Calculated properties

[r²SCAN+rVV10] (2×2)-O_fcc/Ir(111) at θ_O = 0.25, surface Ir atom (bonded to 9 Ir, and to O of the adsorbate; 1.2 Å below the adsorbate-free surface's top heavy atom) beside intact adsorbed iPrOH, surface coverage 0.98 nm⁻²: shortest bond length Ir-Ir = 2.70 Å, longest bond length Ir-Ir = 2.73 Å, bond length Ir-O (to the adsorbate) = 2.18 Å